According to LDA on r²SCAN+rVV10 geometries, a zero-bias MIM junction of FE Hf0.5Zr0.5O2(001) (Pca2_1) with Mo(110) on both sides (8 cation planes thick, ordered alloy, bcc Mo strained to fit the film, abrupt single-domain model, polarization counted from cubic fluorite, with 1/6 O added for each outermost cation at its top interface, at the top electrode) (remark: the same calculation in r2SCAN+rVV10 missed its lab check; includes any change in the interface's bonding) has a change in the electron barrier on polarization switching (pointing away from the electrode minus toward it) of -0.08 eV.
According to RPBE on r²SCAN+rVV10 geometries, a short-circuited TiN(111)/Al0.67Sc0.33N(0001)/TiN(111) capacitor with a wurtzite film and Ti-terminated electrodes (8 cation planes thick, ordered alloy with zigzag chains of the rarer cation, rock-salt TiN strained to fit the film, abrupt single-domain model, with 1 N added for each outermost cation at its top interface, at the top electrode) (remark: the same calculation in r2SCAN+rVV10 missed its lab check; the electrode is strained by up to 5.6%; an electrode reconstructed; includes any change in the interface's bonding) has a change in the electron barrier on polarization switching (pointing away from the electrode minus toward it) of 0.07 eV.
At the RPBE on r²SCAN+rVV10 geometries level, an orthorhombic (Pca2_1) Hf0.5Zr0.5O2(001) ferroelectric capacitor with Ti-terminated TiN(111) electrodes at zero bias (8 cation planes thick, ordered alloy, rock-salt TiN strained to fit the film, abrupt single-domain model, polarization counted from cubic fluorite, with Ti in place of all the outermost cations at its top interface, at the top electrode) (remark: the same calculation in r2SCAN+rVV10 missed its lab check; sensitive to spin; includes any change in the interface's bonding) shows a change in the electron barrier on polarization switching (pointing away from the electrode minus toward it) of 0.59 eV.
At the r²SCAN+rVV10 level, a shorted capacitor of polar (Pca21) ZrO2 (001) between Cu(111) electrodes (8 cation planes thick, fcc Cu strained to fit the film, abrupt single-domain model, polarization counted from cubic fluorite) (remark: this method missed its lab check; includes any change in the interface's bonding) shows a change in the electron barrier on polarization switching (pointing away from the electrode minus toward it) of -0.33 eV, a change in the electron barrier on polarization switching (pointing away from the electrode minus toward it, scaled to a thick film) of -0.29 eV and an effective screening length of -0.023 Å.
At the PBEsol on r²SCAN+rVV10 geometries level, a shorted capacitor of tetragonal (P4mm) PbTiO3 (001) between SrO-ended SrVO3(001) electrodes (17 cation planes thick, ending in TiO2, cubic perovskite SrVO3 strained to fit the film, abrupt single-domain model) (remark: the same calculation in r2SCAN+rVV10 missed its lab check; sensitive to spin; carriers spilled into the film in r2SCAN+rVV10, so barriers and fields reflect a pinned band edge, not the interface; includes any change in the interface's bonding) shows a change in the electron barrier on polarization switching (pointing away from the electrode minus toward it) of 1.16 eV.
At the r²SCAN+rVV10 level, FE ZrO2(111) (Pca2_1) between (111)-oriented nickel plates with no voltage across them (6 cation planes thick, fcc Ni strained to fit the film, abrupt single-domain model, polarization counted from cubic fluorite) (remark: this method missed its lab check; includes any change in the interface's bonding) shows a change in the electron barrier on polarization switching (pointing away from the electrode minus toward it) of -0.11 eV, a change in the electron barrier on polarization switching (pointing away from the electrode minus toward it, scaled to a thick film) of -0.11 eV and an effective screening length of -0.015 Å.
At the PBEsol with a finer k-mesh on r²SCAN+rVV10 geometries level, a wurtzite AlN(0001) film sandwiched between two Ta(110) electrodes under short-circuit boundary conditions (8 cation planes thick, bcc Ta strained to fit the film, abrupt single-domain model) (remark: the same calculation in r2SCAN+rVV10 missed its lab check; includes any change in the interface's bonding) shows a change in the electron barrier on polarization switching (pointing away from the electrode minus toward it) of -0.56 eV.
According to PBEsol with a finer k-mesh on r²SCAN+rVV10 geometries, a shorted capacitor of polar (Pca21) Hf0.5Zr0.5O2 (001) between W(110) electrodes (8 cation planes thick, ordered alloy, bcc W strained to fit the film, abrupt single-domain model, polarization counted from cubic fluorite, with 1 O added for each outermost cation at its top interface, at the bottom electrode) (remark: the same calculation in r2SCAN+rVV10 missed its lab check; includes any change in the interface's bonding) has a change in the electron barrier on polarization switching (pointing away from the electrode minus toward it) of -0.36 eV.